First-principles data

r2SCAN run on orthorhombic Ba3ZrF10 [Cmcm] finished: c_V(298 K) = 0.446 J g⁻¹ K⁻¹
r2SCAN run on monoclinic strontium metaniobate [C2/m] finished: c_V(298 K) = 0.462 J g⁻¹ K⁻¹
r2SCAN+U run on cubic V2SiO4 [Fd-3m] finished: c_V(298 K) = 0.615 J g⁻¹ K⁻¹
r2SCAN run on monoclinic La(SeO4)F [C2/m] finished: c_V(298 K) = 0.446 J g⁻¹ K⁻¹
r2SCAN run on monoclinic SrInF5 [C2/c] finished: c_V(298 K) = 0.515 J g⁻¹ K⁻¹
r2SCAN run on tetragonal Ba2SeO5 [I4mm] finished: c_V(298 K) = 0.362 J g⁻¹ K⁻¹
r2SCAN run on half-Heusler HfCoAs finished: c_V(298 K) = 0.222 J g⁻¹ K⁻¹
r2SCAN run on monoclinic KTeOF3 [P2_1] finished: c_V(298 K) = 0.534 J g⁻¹ K⁻¹
r2SCAN run on YZnAsO [R-3m] finished: c_V(298 K) = 0.366 J g⁻¹ K⁻¹
r2SCAN run on hexagonal Ba12Cl5F19 [P-62m] finished: c_V(298 K) = 0.385 J g⁻¹ K⁻¹
r2SCAN run on tetragonal Ba2SrIn2O6 [I4/mmm] finished: c_V(298 K) = 0.345 J g⁻¹ K⁻¹
r2SCAN run on tetragonal terbium orthovanadate [I4_1/amd] finished: c_V(298 K) = 0.405 J g⁻¹ K⁻¹
r2SCAN run on monoclinic AgAlGe2O6 [C2/c] finished: c_V(298 K) = 0.480 J g⁻¹ K⁻¹
r2SCAN run on orthorhombic Al2GeO5 [Cmcm] finished: c_V(298 K) = 0.642 J g⁻¹ K⁻¹
r2SCAN+U run on triclinic Sr3YCr2O8 [P1] finished: c_V(298 K) = 0.482 J g⁻¹ K⁻¹
r2SCAN run on wurtzite gallium monoarsenide [P6_3mc] finished: c_V(298 K) = 0.321 J g⁻¹ K⁻¹
r2SCAN run on monoclinic KCrP2S7 [C2] finished: c_V(298 K) = 0.620 J g⁻¹ K⁻¹
r2SCAN run on GaAlO3 [Pna21] finished: c_V(298 K) = 0.592 J g⁻¹ K⁻¹
r2SCAN run on CuSnIrS4 [Imma] finished: c_V(298 K) = 0.309 J g⁻¹ K⁻¹
r2SCAN run on triclinic Li4WO5 [P-1] finished: c_V(298 K) = 0.632 J g⁻¹ K⁻¹
r2SCAN run on AgGeF5 [C2/c] finished: c_V(298 K) = 0.521 J g⁻¹ K⁻¹
r2SCAN run on triclinic Er2Cu(SO4)2(TeO3)2 [P-1] finished: c_V(298 K) = 0.393 J g⁻¹ K⁻¹
r2SCAN+U run on orthorhombic Nd3FeO6 [Cmc2_1] finished: c_V(298 K) = 0.347 J g⁻¹ K⁻¹
r2SCAN run on monoclinic zinc germanium dinitride [P2_1/c] finished: c_V(298 K) = 0.428 J g⁻¹ K⁻¹
r2SCAN run on trigonal potassium hexafluoropalladate(IV) [P-3m1] finished: c_V(298 K) = 0.640 J g⁻¹ K⁻¹
r2SCAN+rVV10 run on CaSc2Se4 [P2/m] finished: c_V(298 K) = 0.370 J g⁻¹ K⁻¹
r2SCAN run on orthorhombic magnesium silicon nitride [Pna2_1] finished: c_V(298 K) = 0.748 J g⁻¹ K⁻¹
r2SCAN run on triclinic SrMg2(AsO4)2 [P-1] finished: c_V(298 K) = 0.569 J g⁻¹ K⁻¹
r2SCAN+rVV10 run on shcherbinaite (divanadium pentoxide) finished: c_V(298 K) = 0.680 J g⁻¹ K⁻¹
r2SCAN run on gamma-lithium beryllium silicate finished: c_V(298 K) = 1.06 J g⁻¹ K⁻¹
r2SCAN run on monoclinic K2Cu3P4O12F4 [P2_1/c] finished: c_V(298 K) = 0.658 J g⁻¹ K⁻¹
r2SCAN+rVV10 run on rhombohedral NaSmSe2 [R-3m] finished: c_V(298 K) = 0.291 J g⁻¹ K⁻¹